Within r²SCAN+rVV10, Ba3VS5 (Pnma) is found to have an electron density-of-states effective mass of 11 m_0, a N<sub>C</sub> (300 K) of 8.8e+20 cm^-3, a separation between the lowest conduction band and the next one of the same spin of 0.00 eV, a hole mass of 5.5 m_0, a density-of-states mass m<sub>d</sub>* for holes of 4.7 m_0 and a N<sub>V</sub> (300 K) of 2.5e+20 cm^-3.
Within r²SCAN+rVV10, CsGeBrF<sub>2</sub> (P2<sub>1</sub>/m) is found to have an electron density-of-states effective mass of 4.3 m_0, a N<sub>C</sub> (300 K) of 2.2e+20 cm^-3, an E<sub>CB2</sub> − E<sub>CB1</sub> of 0.00 eV, a hole mass of 1.5 m_0, a density-of-states mass m<sub>d</sub>* for holes of 6.6 m_0 and a N<sub>V</sub> (300 K) of 4.2e+20 cm^-3.
Within r²SCAN+U, rhombohedral LiTb₂FeO₆ (R-3, rhombohedral) is found to have an electron density-of-states effective mass of 7.7 m_0, a N<sub>C</sub> (300 K) of 5.3e+20 cm^-3, a separation between the lowest conduction band and the next one of the same spin of 0.06 eV, a hole mass of 1.4 m_0, a density-of-states mass m<sub>d</sub>* for holes of 1.6 m_0 and a N<sub>V</sub> (300 K) of 5.3e+19 cm^-3.
KAs<sub>4</sub>O<sub>6</sub>I (P6/mmm) was studied in r²SCAN+rVV10, where its electron density-of-states effective mass equals 1.1 m_0, its N<sub>C</sub> (300 K) equals 2.9e+19 cm^-3, its E<sub>CB2</sub> − E<sub>CB1</sub> equals 0.00 eV, its hole mass equals 0.92 m_0, its density-of-states mass m<sub>d</sub>* for holes equals 2.2 m_0 and its N<sub>V</sub> (300 K) equals 8.3e+19 cm^-3.
Within r2SCAN meta-GGA, Bi<sub>2</sub>LuO<sub>4</sub>Br (P4/mmm) is found to have an electron density-of-states effective mass of 0.28 m_0, a N<sub>C</sub> (300 K) of 3.6e+18 cm^-3, an E<sub>CB2</sub> − E<sub>CB1</sub> of 2.05 eV, a hole mass of 1.0 m_0, a density-of-states mass m<sub>d</sub>* for holes of 2.2 m_0 and a N<sub>V</sub> (300 K) of 8.4e+19 cm^-3.
Fe<sub>2</sub>Sr<sub>2</sub>O<sub>5</sub> (Fmmm) was studied in r²SCAN+U, where its electron density-of-states effective mass equals 1.9 m_0, its N<sub>C</sub> (300 K) equals 6.5e+19 cm^-3, its separation between the lowest conduction band and the next one of the same spin equals 0.01 eV, its hole mass equals 0.74 m_0, its density-of-states mass m<sub>d</sub>* for holes equals 2.6 m_0 and its N<sub>V</sub> (300 K) equals 1.1e+20 cm^-3.
Within r2SCAN meta-GGA, V<sub>3</sub>Bi<sub>2</sub>K<sub>3</sub>O<sub>12</sub> (C2/c) is found to have an electron density-of-states effective mass of 6.1 m_0, a N<sub>C</sub> (300 K) of 3.8e+20 cm^-3, an E<sub>CB2</sub> − E<sub>CB1</sub> of 0.00 eV, a hole mass of 3.6 m_0, a density-of-states mass m<sub>d</sub>* for holes of 5.5 m_0 and a N<sub>V</sub> (300 K) of 3.3e+20 cm^-3.
K3Np3HfS8 (R-3m) was studied in r²SCAN+rVV10, where its electron density-of-states effective mass equals 0.30 m_0, its N<sub>C</sub> (300 K) equals 4e+18 cm^-3, its separation between the lowest conduction band and the next one of the same spin equals 0.31 eV, its absolute energy difference between the majority- and minority-spin conduction band edges equals 0.42 eV, its hole mass equals 1.1 m_0 and its density-of-states mass m<sub>d</sub>* for holes equals 1.7 m_0.